Simulation summary

Calculations on HfN on 2.5 nm HfO2 and 0.5 nm SiO2, oxygen plane with 3 C, contact plane with 2 W, second plane with 1 C with Tsu-Esaki tunnelling with the PBEsol/HSE06 barrier and PBEsol band mass yield a log10 gate leakage of -5.59 A/cm².